Simulation summary

We ran DFT (PBEsol) on La2GaAl4Si [Amm2] and found that its shear modulus (Hill average) is 48.67 GPa, its Young's modulus (Hill average) is 119.5 GPa, its Poisson's ratio (Hill average) is 0.228, its longitudinal speed of sound in a polycrystal is 5.352 km/s, its transverse speed of sound in a polycrystal is 3.178 km/s and its elastic Debye temperature is 380.8 K.

We ran PET-OMat-S (machine-learned potential) on ZrNb3Os [R3m] and found that its shear modulus (Hill average) is 62.06 GPa, its Young's modulus (Hill average) is 167.4 GPa, its elastic constant C11 is 260.7 GPa, its elastic constant C12 is 144.9 GPa, its elastic constant C13 is 147.0 GPa and its elastic constant C33 is 264.6 GPa.

We ran SevenNet-l3i5 (machine-learned potential) on CsRbO2 [C2] (ordering with C2 symmetry, 62% of pairs unlike) and found that its shear modulus (Hill average) is 10.32 GPa, its Young's modulus (Hill average) is 27.12 GPa, its highest zone-centre vibration of the computed cell is 763.2 cm⁻¹, its energy relative to the C2/c order is 0.466 meV/atom, its Poisson's ratio (Hill average) is 0.313 and its longitudinal speed of sound in a polycrystal is 3.016 km/s.

We ran PET-MAD-S 1.6 (machine-learned potential) on Tl2Se5 [C2/m] and found that its shear modulus (Hill average) is 8.60 GPa, its Young's modulus (Hill average) is 23.05 GPa, its Poisson's ratio (Hill average) is 0.340, its longitudinal speed of sound in a polycrystal is 2.296 km/s, its transverse speed of sound in a polycrystal is 1.131 km/s and its elastic Debye temperature is 124.0 K.